the iron germanide Fe$_{13}$Ge$_{3}$ in Pm$\bar{3}$m, No. 221 was studied in SCAN+rVV10, where its net magnetic moment equals 2.1 μB per atom.
The (110) facet of Fe-Co-Ni compound Fe$_{5}$CoNi$_{4}$ in P4/mmm, No. 123 (7.0 Å film) was studied in HSE12s, where its net magnetic moment equals 2.2 μB per atom.
A film, in (100) orientation, of Rh-Pt compound RhPt$_{5}$ (about 10 Å thick, with Ni for the outermost Pt) was studied in r2SCAN meta-GGA, where its net magnetic moment equals 0.7 μB per atom.
A film, in (10$\bar{1}$0) orientation, of lanthanum bismuth selenide La$_{3}$Bi$_{2}$Se (about 12 Å thick (on the ordered crystal's own axes), with Mo for the outermost Bi) was studied in DFT (PBEsol), where its net magnetic moment equals 0.1 μB per atom.
Within HSE06 hybrid DFT, the (010) facet of iridium indium bismuth oxide IrIn$_{2}$BiO$_{8}$ in Cmmm, No. 65 (6.9 Å film) (remark: not the ground state) is found to have a net magnetic moment of 0.2 μB per atom.
Within HSE06 hybrid DFT, MnP-type SV (010) (4.7 Å film) (remark: doubtful) is found to have a net magnetic moment of 0.2 μB per atom.
The (100) surface of UAsS in P4/nmm (9.5 Å film) was studied in PBEsol+SOC (remark: doubtful: the cells may be in different spin or electronic states, so their differences needn't come from the stated change), where its net magnetic moment equals 0.6 μB per atom.
Within DFT-LDA, the (100) facet of U-Co-In compound U$_{2}$Co$_{2}$In in P4/mbm, No. 127 (14.6 Å film) is found to have a net magnetic moment of 0.2 μB per atom.
The (11$\bar{2}$0) facet of Ni-Ag-Al compound Ni$_{3}$AgAl$_{4}$ in R3m, No. 160 (6.8 Å film) was studied in r2SCAN meta-GGA, where its net magnetic moment equals 0.3 μB per atom.
Within r2SCAN meta-GGA, the (110) surface of Cu3GeO4 in Pmn21 (8.3 Å film) is found to have a net magnetic moment of 0.1 μB per atom.
Within DFT (PBEsol), the Co-Ni compound Co$_{2}$Ni$_{7}$ in P$\bar{3}$1m, No. 162 is found to have a net magnetic moment of 0.9 μB per atom.
Within PBEsol+U, the (101) surface of CaCoF4 in I41/a (9.4 Å film) is found to have a net magnetic moment of 0.5 μB per atom.
Within r2SCAN meta-GGA, a (010) film of Ti5In (about 12 Å thick, with Sc for the outermost Ti) is found to have a net magnetic moment of 0.6 μB per atom.
Within DFT (PBEsol), C-type Er$_{2}$O$_{7}$Si$_{2}$ is found to have a net magnetic moment of 0.5 μB per atom.
A sheet of NiV2F12 in P-1 (2 layers) was studied in LDA+U, where its net magnetic moment equals 0.1 μB per atom.
A film, in (10$\bar{1}$0) orientation, of chromium germanide CrGe (about 12 Å thick, with Pb for the outermost Ge) was studied in r2SCAN meta-GGA (remark: doubtful), where its net magnetic moment equals 0.6 μB per atom.